compound & symmetry & theory & result \\
\hline
V$_{4}$MoC$_{4}$ & P2$_{1}$/c & r2SCAN & density 6.37 g/cc; energy relative to competing phases 27 meV atom⁻¹; E$_{coh}$ 6.62 eV per atom; D(E$_{F}$) 0.50 per eV per atom \\
In$_{2}$Cr$_{3}$Cl$_{8}$ & P$\bar{3}$m1 & r2SCAN+rVV10 & density 3.28 g/cc; E$_{coh}$ 3.32 eV per atom \\